Simulation summary

r2SCAN gives YScCF$_{2}$ (P3m1) a bulk modulus B$_{0}$ of 126 GPa.

r2SCAN gives SrPd3Sn2 (P6/mmm) a bulk modulus B$_{0}$ of 94 GPa.